tetragonal TaBO₄ in I4₁/amd, no. 141 was studied in r2SCAN meta-GGA, where its direction-averaged CLTE at 300 K (full QHA with r2SCAN) equals 3.1 10⁻⁶/K, its proportion of the positive part of the thermal expansion coefficient α at 300 K cancelled by phonons with Grüneisen parameter γ < 0, from the r2SCAN functional equals 2 % and its phonon thermal conductivity divided by linear expansion coefficient at 300 K from r2SCAN equals 14.98 MW/m.
Within r2SCAN meta-GGA, copper metaborate CuB₂O₄ is found to have a direction-averaged CLTE at 300 K (full QHA with r2SCAN) of 3.5 10⁻⁶/K, a proportion of the positive part of the thermal expansion coefficient α at 300 K cancelled by phonons with Grüneisen parameter γ < 0, from the r2SCAN functional of 4 % and a thermoelastic relaxation strength ΔTE (r²SCAN, T = 300 K) of 2.41 parts per thousand.
Within r2SCAN meta-GGA, tetragonal Ga₂BeO₄ in I4̄2d, no. 122 is found to have a direction-averaged CLTE at 300 K (full QHA with r2SCAN) of 3.0 10⁻⁶/K, a proportion of the positive part of the thermal expansion coefficient α at 300 K cancelled by phonons with Grüneisen parameter γ < 0, from the r2SCAN functional of 18 %, a minimum eigenvalue of the thermal expansion tensor at T = 300 K calculated with r2SCAN of 2.8 10⁻⁶/K and a maximum coefficient of linear thermal expansion in any direction at 300 K (r2SCAN) of 3.2 10⁻⁶/K.
Within r2SCAN meta-GGA, LiMgMn2GeAs in P4mm is found to have a direction-averaged CLTE at 300 K (full QHA with r2SCAN) of 20.4 10⁻⁶/K and a proportion of the positive part of the thermal expansion coefficient α at 300 K cancelled by phonons with Grüneisen parameter γ < 0, from the r2SCAN functional of 0.00 %.
Within r2SCAN meta-GGA, orthorhombic Mn₂LiTe₃ in Imm2, no. 44 is found to have a direction-averaged CLTE at 300 K (full QHA with r2SCAN) of 7.3 10⁻⁶/K and a proportion of the positive part of the thermal expansion coefficient α at 300 K cancelled by phonons with Grüneisen parameter γ < 0, from the r2SCAN functional of 54 %.
hexagonal Sn₂Cu₃Pd₃ in P6̄m2, no. 187 was studied in r2SCAN meta-GGA, where its direction-averaged CLTE at 300 K (full QHA with r2SCAN) equals 21.8 10⁻⁶/K and its proportion of the positive part of the thermal expansion coefficient α at 300 K cancelled by phonons with Grüneisen parameter γ < 0, from the r2SCAN functional equals 0.00 %.
Within r2SCAN meta-GGA, CdMn4S5 in I4/m is found to have a direction-averaged CLTE at 300 K (full QHA with r2SCAN) of 18.5 10⁻⁶/K, a proportion of the positive part of the thermal expansion coefficient α at 300 K cancelled by phonons with Grüneisen parameter γ < 0, from the r2SCAN functional of 0.00 % and an absolute difference between the r2SCAN mean linear thermal expansion coefficient at 300 K and 17 × 10⁻⁶/K of 0.2 10⁻⁶/K.
Within r2SCAN meta-GGA, tetragonal TaAlO₄ in I4₁md, no. 109 is found to have a direction-averaged CLTE at 300 K (full QHA with r2SCAN) of 4.9 10⁻⁶/K, a proportion of the positive part of the thermal expansion coefficient α at 300 K cancelled by phonons with Grüneisen parameter γ < 0, from the r2SCAN functional of 2 % and a phonon thermal conductivity divided by linear expansion coefficient at 300 K from r2SCAN of 2.25 MW/m.
rhombohedral GeP₃ in R3̄m, no. 166 was studied in r²SCAN+rVV10, where its direction-averaged CLTE at 300 K (full QHA with r2SCAN) equals 12.0 10⁻⁶/K, its proportion of the positive part of the thermal expansion coefficient α at 300 K cancelled by phonons with Grüneisen parameter γ < 0, from the r2SCAN functional equals 2 % and its Eα² at 300 K (Young's modulus E, mean linear CTE α from dispersion-corrected r2SCAN) equals 12.4 J/(m³ K²).
rhombohedral MoBO₃ in R3̄c, no. 167 was studied in r2SCAN meta-GGA, where its direction-averaged CLTE at 300 K (full QHA with r2SCAN) equals 3.5 10⁻⁶/K and its proportion of the positive part of the thermal expansion coefficient α at 300 K cancelled by phonons with Grüneisen parameter γ < 0, from the r2SCAN functional equals 7 %.
Within r2SCAN meta-GGA, hexagonal AgPd in P6₃/mmc, no. 194 is found to have a direction-averaged CLTE at 300 K (full QHA with r2SCAN) of 16.5 10⁻⁶/K and a proportion of the positive part of the thermal expansion coefficient α at 300 K cancelled by phonons with Grüneisen parameter γ < 0, from the r2SCAN functional of 0.00 %.
Within r2SCAN meta-GGA, chalcopyrite MgSiAs₂ is found to have a direction-averaged CLTE at 300 K (full QHA with r2SCAN) of 5.1 10⁻⁶/K, a proportion of the positive part of the thermal expansion coefficient α at 300 K cancelled by phonons with Grüneisen parameter γ < 0, from the r2SCAN functional of 21 %, a minimum eigenvalue of the thermal expansion tensor at T = 300 K calculated with r2SCAN of -2.8 10⁻⁶/K, a maximum coefficient of linear thermal expansion in any direction at 300 K (r2SCAN) of 8.9 10⁻⁶/K and a thermal expansion coefficient along the axis of lowest expansion at 300 K calculated with r2SCAN of -2.8 10⁻⁶/K.